Calculated properties

Calculations on ordered Sc0.5In0.25Al0.25N (#166) with PET-OMAD-S (machine-learned potential) yield a volume of 10.8 Å³ per atom. Calculations on CuSiP2 (#122) with DFT (LDA) yield a volume of 17.2 Å³ per atom. With DFT-HSE06, we obtain for La2Pd2PBiO2 (P4mm) a volume of 19.6 Å³ per atom. With PET-MAD-S 1.6 (machine-learned potential), we obtain for CaI2 (calcium iodide) (#189) a volume of 34.9 Å³ per atom. With r2SCAN+SOC, we obtain for LaAgIn2 (R3m) a volume of 25.1 Å³ per atom. With GFN1-xTB (tight binding), we obtain for MgGa4O7 (#15) (at 3 GPa) a volume of 12.6 Å³ per atom. Calculations on SrCaO2 (I41/amd) with DFT-r2SCAN yield a volume of 15.5 Å³ per atom. Calculations on AgZnNO4 (I-4) with DFT-r2SCAN yield a volume of 12.4 Å³ per atom. Calculations on ordered In0.125Ga0.875Se0.75S0.25 (#156) (at 2 GPa) with rVV10 yield a volume of 24.0 Å³ per atom. Calculations on Pb2SnSe3 (#71) with r2SCAN+rVV10 yield a volume of 28.2 Å³ per atom. With PET-MAD-S 1.6 (machine-learned potential), we obtain for BaAl2AuZn (I4mm) a volume of 22.5 Å³ per atom. Calculations on ordered BaS0.25Se0.75 (#65) with DFT-PBEsol yield a volume of 34.2 Å³ per atom. With DFT-PBEsol, we obtain for Pd5IrAg2 (#10) a volume of 14.9 Å³ per atom. Calculations on CaRu2Al3 (P4/mmm) with TM yield a volume of 16.2 Å³ per atom. Calculations on ordered Mg0.2Zn0.8S0.6Te0.4 (#44) with DFT-PBEsol yield a volume of 23.2 Å³ per atom. Calculations on FeCoNi2 (#123) ((001)-plane biaxial strain: +1%) with HISS (remark: doubtful: it relaxed to a cell whose proportions differ from the given one's by over 8%) yield a volume of 11.6 Å³ per atom.